{"compound": "orthorhombic HfN2Nb", "space_group": "Pbcm", "system": "neutral Hf vacancy, 32-atom supercell", "method": "DFT (r2SCAN)", "average outward movement of the atoms coordinating the defect site [Å]": 0.086, "largest displacement of a host atom [Å]": 0.106}
{"compound": "Ca2Pd", "space_group": "P-62m", "system": "(10-10) surface, 20.5 Å film", "method": "HSE03+SOC", "theoretical energy gap [eV]": 0.0}
{"compound": "tetragonal BaMg", "space_group": "P4/mmm", "method": "rMS-RPBEl", "V/N [Å^3/atom]": 43}
{"compound": "cubic GaRhRuZr", "space_group": "F-43m", "system": "W incorporated on the Zr sublattice, 1 in every 8 substituted", "method": "MS-B86bl", "remark": "doubtful: it includes the strain energy of another functional's geometry", "substitutional energy [eV]": 2.7}
{"compound": "Li4Zn2SiGeS8", "space_group": "C2", "method": "hybrid DFT (HSE06)", "theoretical energy gap [eV]": 4.0}
{"compound": "trigonal GaInPSb", "space_group": "P3m1", "system": "(11-20) surface plane, 4.2 Å thick", "method": "PBEsol+D3(BJ)", "VBM depth below vacuum [eV]": 5.3}
{"compound": "monoclinic Al4Au8Y", "space_group": "C2/m", "system": "neutral C interstitial, 26-atom supercell", "method": "DFT (r2SCAN)", "average DOS within approximately ±0.4 eV of the Fermi level [states/eV per atom]": 0.293}
{"compound": "TiTaIr2Co4", "space_group": "P4mm", "method": "SCAN+rVV10", "average DOS within approximately ±0.4 eV of the Fermi level [states/eV per atom]": 0.788}
{"compound": "YbIn", "space_group": "Pm-3m", "system": "neutral Xe interstitial, 32-atom cell", "method": "r2SCAN+D4", "remark": "doubtful: the average over energy may be far from the value at the Fermi level itself, and can even change the other way", "average DOS within approximately ±0.4 eV of the Fermi level [states/eV per atom]": 4.545}
{"compound": "FeRhAl2", "space_group": "P4/mmm", "system": "(110) surface, 8.2 Å film", "method": "DFT (r2SCAN)", "theoretical energy gap [eV]": 0.0}
{"compound": "monoclinic BaGaMnPd", "space_group": "Cm", "method": "hybrid DFT (HSE06)", "average DOS within approximately ±0.4 eV of the Fermi level [states/eV per atom]": 0.383, "near-EF spin polarization [%]": 19.02, "largest local magnetic moment (spin contribution) [μ_B]": 4.325}
{"compound": "orthorhombic Ir5Ti", "space_group": "Cmmm", "system": "(010) surface plane, 11.6 Å thick", "method": "r2SCAN+SOC", "workfunction [eV]": 5.1}
{"compound": "PtCu5", "space_group": "P2/m", "system": "(001) surface, 18.7 Å film", "method": "PET-OMAD-S (machine-learned potential)", "surface energy per unit area [J/m2]": 1.8}
{"compound": "CrNiP", "space_group": "Pnma", "system": "(010) surface, 3.5 Å film", "method": "PET-OMat-S (machine-learned potential)", "remark": "not the ground state", "surface energy per unit area [J/m2]": 1.9}
{"compound": "TiRhCo4", "space_group": "F-43m", "system": "neutral Rh vacancy, 24-atom cell", "method": "DFT (r2SCAN)", "remark": "doubtful", "average DOS within approximately ±0.4 eV of the Fermi level [states/eV per atom]": 0.932, "near-EF spin polarization [%]": -61.21, "net spin magnetisation per cell [μ_B]": 25.16, "largest local magnetic moment (spin contribution) [μ_B]": 1.800}
{"compound": "Ta3NbMo2", "space_group": "P4/mmm", "system": "neutral Nb-on-Ta antisite (14-fold site), 24-atom cell", "method": "DFT-PBEsol", "average DOS within approximately ±0.4 eV of the Fermi level [states/eV per atom]": 0.971}
{"compound": "tetragonal CaCo2Sb2", "space_group": "I4/mmm", "method": "DFT-PBEsol", "magnetic moment per atom [μB per atom]": 0.3}
{"compound": "Sc3NbO", "space_group": "R-3m", "system": "Bi substituting for Nb, 1 in 7", "method": "DFT-PBEsol", "average DOS within approximately ±0.4 eV of the Fermi level [states/eV per atom]": 0.865}
{"compound": "trigonal BiCs2F6", "space_group": "P-3m1", "system": "(10-10) surface plane, 5.6 Å thick", "method": "hybrid DFT (HSE06)", "remark": "doubtful: it includes the strain energy of another functional's geometry", "surface energy per unit area [J/m2]": 0.1}
{"compound": "CsCrVCl6", "space_group": "P312", "method": "PET-OMat-S (machine-learned potential)", "remark": "without LO-TO splitting", "highest optical phonon frequency at Γ [cm⁻¹]": 300}
{"compound": "monoclinic Sb6Y5Zr", "space_group": "C2/m", "system": "neutral Y vacancy (site 2 of 3), 36-atom cell, chemical potentials of the pure elements", "method": "DFT (r2SCAN)", "remark": "doubtful", "E_form [eV]": 3.9}
{"compound": "monoclinic AlC2Ge13", "space_group": "Cm", "system": "dopants on nearby sites", "method": "DFT (r2SCAN)", "a-axis length [Å]": 12.76, "b [Å]": 15.24, "unit-cell edge length c [Å]": 9.086, "shortest Al–Al distance [Å]": 2.619}
{"compound": "tetragonal AuPd9Ta2", "space_group": "P4/mmm", "system": "neutral Au on the Ta site, 24-atom cell, chemical potentials of the pure elements", "method": "DFT (r2SCAN)", "remark": "doubtful", "E_form [eV]": 1.8}
{"compound": "Al2AsBi", "space_group": "I-42d", "system": "(110) surface, 4.3 Å film", "method": "HSE12+SOC", "theoretical energy gap [eV]": 2.2}